Computed values

Compound; Space group; Functional; Result
C16H12BrClO2S; P-1; r²SCAN+rVV10; "zz component of the S electric-field-gradient tensor in its principal axis system -19.6 ×10²¹ V/m²; S-site field-gradient asymmetry parameter 0.17; modulus of the sulfur nuclear quadrupole coupling e²Qq/h 32.9 MHz; highest S NQR frequency 16.5 MHz; zz component of the Br electric-field-gradient tensor in its principal axis system 74.4 ×10²¹ V/m²; Br-site field-gradient asymmetry parameter 0.08"
Ba₂Ag₅Ga₄; Fmmm, no. 69; DFT-r2SCAN; "zz component of the Ba electric-field-gradient tensor in its principal axis system 5.51 ×10²¹ V/m²; Ba-site field-gradient asymmetry parameter 0.54; modulus of the barium nuclear quadrupole coupling e²Qq/h 31.4 MHz; highest Ba NQR frequency 16.5 MHz; zz component of the Ga electric-field-gradient tensor in its principal axis system -6.61 ×10²¹ V/m²; Ga-site field-gradient asymmetry parameter 0.36"
LaIrAl₄Si₂; P4/mmm, no. 123; DFT-r2SCAN; "zz component of the La electric-field-gradient tensor in its principal axis system 5.76 ×10²¹ V/m²; La-site field-gradient asymmetry parameter 0.00; modulus of the lanthanum nuclear quadrupole coupling e²Qq/h 28.7 MHz; highest La NQR frequency 6.15 MHz; zz component of the Al electric-field-gradient tensor in its principal axis system 3.56 ×10²¹ V/m²; Al-site field-gradient asymmetry parameter 0.91"
C₃H₁₀NO₅P; P2₁/c, no. 14; r²SCAN+rVV10; "zz component of the P electric-field-gradient tensor in its principal axis system -1.12 ×10²¹ V/m²; P-site field-gradient asymmetry parameter 0.97; zz component of the N electric-field-gradient tensor in its principal axis system 3.16 ×10²¹ V/m²; N-site field-gradient asymmetry parameter 0.10; modulus of the nitrogen nuclear quadrupole coupling e²Qq/h 1.56 MHz; highest N NQR frequency 1.21 MHz"
Li2MgUS4; P2/m; DFT-r2SCAN; "zz component of the Mg electric-field-gradient tensor in its principal axis system 0.143 ×10²¹ V/m²; Mg-site field-gradient asymmetry parameter 0.64; modulus of the magnesium nuclear quadrupole coupling e²Qq/h 0.688 MHz; highest Mg NQR frequency 0.193 MHz"
Zr2InSb2; P4/mbm; DFT-r2SCAN; "zz component of the Zr electric-field-gradient tensor in its principal axis system 4.16 ×10²¹ V/m²; Zr-site field-gradient asymmetry parameter 0.98; modulus of the zirconium nuclear quadrupole coupling e²Qq/h 17.7 MHz; highest Zr NQR frequency 4.70 MHz; zz component of the In electric-field-gradient tensor in its principal axis system 32.9 ×10²¹ V/m²; In-site field-gradient asymmetry parameter 0.00"
SrCu₆Al₆; Immm, no. 71; DFT-r2SCAN; "zz component of the Sr electric-field-gradient tensor in its principal axis system -1.23 ×10²¹ V/m²; Sr-site field-gradient asymmetry parameter 0.44; modulus of the strontium nuclear quadrupole coupling e²Qq/h 9.10 MHz; highest Sr NQR frequency 1.49 MHz"
C₁₈H₂₀N₂; P2₁/c, no. 14; r²SCAN+rVV10; "zz component of the N electric-field-gradient tensor in its principal axis system -9.06 ×10²¹ V/m²; N-site field-gradient asymmetry parameter 0.12; modulus of the nitrogen nuclear quadrupole coupling e²Qq/h 4.48 MHz; highest N NQR frequency 3.49 MHz"
Ba8PdAu2; C2/m; DFT-r2SCAN; "zz component of the Pd electric-field-gradient tensor in its principal axis system -3.65 ×10²¹ V/m²; Pd-site field-gradient asymmetry parameter 0.92; modulus of the palladium nuclear quadrupole coupling e²Qq/h 58.2 MHz; highest Pd NQR frequency 15.6 MHz"
LaYPSe; R3m; r²SCAN+rVV10; "zz component of the La electric-field-gradient tensor in its principal axis system -0.95 ×10²¹ V/m²; La-site field-gradient asymmetry parameter 0.00; modulus of the lanthanum nuclear quadrupole coupling e²Qq/h 4.72 MHz; highest La NQR frequency 1.01 MHz; zz component of the Y electric-field-gradient tensor in its principal axis system 0.59 ×10²¹ V/m²; Y-site field-gradient asymmetry parameter 0.00"
CrCo2Ni; P4/mmm; DFT-r2SCAN; "zz component of the Cr electric-field-gradient tensor in its principal axis system -0.19 ×10²¹ V/m²; Cr-site field-gradient asymmetry parameter 0.00; modulus of the chromium nuclear quadrupole coupling e²Qq/h 0.677 MHz; highest Cr NQR frequency 0.339 MHz; zz component of the Co electric-field-gradient tensor in its principal axis system -1.41 ×10²¹ V/m²; Co-site field-gradient asymmetry parameter 0.29"
Fe₅Ni; P4/mmm, no. 123; DFT-r2SCAN; "zz component of the Ni electric-field-gradient tensor in its principal axis system 0.93 ×10²¹ V/m²; Ni-site field-gradient asymmetry parameter 0.00; modulus of the nickel nuclear quadrupole coupling e²Qq/h 3.64 MHz; highest Ni NQR frequency 1.82 MHz"
Fr₂C₂O₄·H₂O; C2/c, no. 15; DFT-r2SCAN; "zz component of the Fr electric-field-gradient tensor in its principal axis system -14.1 ×10²¹ V/m²; Fr-site field-gradient asymmetry parameter 0.61; zz component of the H electric-field-gradient tensor in its principal axis system 3.52 ×10²¹ V/m²; H-site field-gradient asymmetry parameter 0.11; modulus of the hydrogen nuclear quadrupole coupling e²Qq/h 0.243 MHz; highest H NQR frequency 0.189 MHz"
Sc₃SbS; C2/c, no. 15; DFT-r2SCAN; "zz component of the Sb electric-field-gradient tensor in its principal axis system 9.94 ×10²¹ V/m²; Sb-site field-gradient asymmetry parameter 0.21; modulus of the antimony nuclear quadrupole coupling e²Qq/h 130 MHz; highest Sb NQR frequency 38.8 MHz"
KCu₄Sb₂; R3̄m, no. 166; DFT-r2SCAN; "zz component of the K electric-field-gradient tensor in its principal axis system -1.16 ×10²¹ V/m²; K-site field-gradient asymmetry parameter 0.00; modulus of the potassium nuclear quadrupole coupling e²Qq/h 1.69 MHz; highest K NQR frequency 0.844 MHz; zz component of the Sb electric-field-gradient tensor in its principal axis system -6.19 ×10²¹ V/m²; Sb-site field-gradient asymmetry parameter 0.00"
LaFe₆Ga₆; Immm, no. 71; DFT-r2SCAN; "zz component of the La electric-field-gradient tensor in its principal axis system -9.23 ×10²¹ V/m²; La-site field-gradient asymmetry parameter 0.85; modulus of the lanthanum nuclear quadrupole coupling e²Qq/h 46.0 MHz; highest La NQR frequency 9.09 MHz"